| crystal | system | theory | remark | result |
|---|---|---|---|---|
| amorphous phase of InGaZnO4 (3 K/ps quench) | Zn atom (bonded to 4 O; 2.88 Å from the defect) at an O vacancy holding one H (charge +1; as H on metal; the missing O was bonded to 2 In, 1 Ga and 1 Zn; nearest metals Ga at 1.6 Å, Zn at 2.0 Å, In at 2.2 Å, In at 2.6 Å and Zn at 3.3 Å) | HSE06 on r²SCAN geometries | such values missed their lab check; a learned potential made the glass | C_Q (e²qQ/h) of ⁶⁷Zn 17.0 MHz |
| amorphous SiO2 with 4.1 OH per nm², carrying the product of O-H* + Mo(PhEt)2 → O-Mo(PhEt)(PhEt·H)* | reaction Mo(PhEt)(PhEt·H)* + H2 → MoH(PhEt)* + PhEt·H2, 1.45 nm² cell | r²SCAN+rVV10 | one patch of a glass that a learned potential made; the precursor's own reaction is doubtful; the slab has a lower form | r(Mo–H) for the bond formed, product structure 1.69 Å |